Compound; Case; Functional; Remark; Result
amorphous gallium-zinc oxide (1:2 Ga:Zn); "Zn atom (neighbours O at 1.94, 1.95, 2.01 and 2.09 Å; nearest metal Zn at 2.85 Å; 4.9 Å from the defect) at an O vacancy (charge +1; the missing O was bonded to 1 Ga and 2 Zn; nearest metals Ga at 1.9 Å, Zn at 2.2 Å, Zn at 2.3 Å, Zn at 3.3 Å and Zn at 3.4 Å)"; r²SCAN; "not checked against measurements; a learned potential made the glass; the isotropic part lacks core polarization; this form is never the stable one in HSE06"; "zinc-67 isotropic hyperfine constant 15.8 MHz; principal ⁶⁷Zn HFCC (smallest in magnitude) 14.9 MHz; ⁶⁷Zn hyperfine principal value (intermediate in magnitude) 15.3 MHz; principal ⁶⁷Zn HFCC (largest in magnitude) 17.3 MHz"
Sc_Ga–Sc_Ga pair at the 180° (10-10) domain wall in wurtzite GaN; {10-10} inversion domain boundary, IDB* structure, charge state q = 0, defect at (0.333, 0.667, 0) and (-0.333, 0.333, -0.5) in fractions of the nonpolar parent cell, defect coverage one per 99 Å²; PBEsol on r2SCAN+rVV10 geometries; not checked against measurements; "trapping energy of the defect at the domain wall, positive if attractive 0.225 eV; energy difference between the two domains (absolute value) 0.000 eV"
zincite (OZn); oxygen–zinc divacancy (V_O–V_Zn), charge +1, spin 1/2, about C1 symmetry, nucleus: O with 3 Zn at 1.99 to 2.00 Å, with the most spin; r2SCAN on HSE06 geometries; -; "CQ(¹⁷O) -6.15 MHz; ∫(ρ↑ − ρ↓) dV over the atom's Voronoi cell 0.530 electrons"
Si-doped polar orthorhombic (Pca2_1) ZrO2 with Si on 6.25% of the cation sites and uncompensated vacancies on 3.12% of the O sites; zero stress, single Zr30Si2O62 SQS, single domain, axis 1 ∥ long axis, axis 3 ∥ P (fluorite reference); r²SCAN; not checked against measurements; "piezoelectric tensor element e33 -1.22 C m⁻²; piezoelectric tensor element e31 -1.33 C m⁻²; piezoelectric tensor element e32 -1.13 C m⁻²; piezoelectric tensor element e15 -0.16 C m⁻²; piezoelectric tensor element e24 0.71 C m⁻²"